{"compound": "Cd4Mg2S3Se3", "space_group": "P-3m1", "method": "RPBE", "remark": "doubtful: it includes the strain energy of another functional's geometry", "formation energy per atom [eV atom⁻¹]": -0.8}
{"compound": "ordered Al₀.₅Ga₀.₅P₀.₅As₀.₅", "space_group": "No. 6", "method": "DFT-LDA", "formation energy per atom [eV atom⁻¹]": -0.4}
{"compound": "SiO₂ (silica)", "space_group": "No. 46", "system": "under biaxial strain of +0.5% in the (001) plane", "method": "r2SCAN meta-GGA", "me* [m0]": 0.59, "expt.": "SiO2 (amorphous): electron mass 0.5 m_e (film, tunnelling effective mass, thermally grown thin oxide, Fowler-Nordheim tunnelling)"}
{"compound": "ordered MoS₁.₅Te₀.₅", "space_group": "No. 156", "method": "DFT-LDA", "calculated VBM–CBM gap [eV]": 0.3}